Simulation summary

With GGA-PBEsol, we obtain for Ba<sub>2</sub>Cu<sub>3</sub>CoS<sub>4</sub> (C222, orthorhombic) a heat of formation of -0.91 eV per atom.
With r²SCAN+D4, we obtain for δ-Sb<sub>2</sub>Te a heat of formation of -0.06 eV per atom.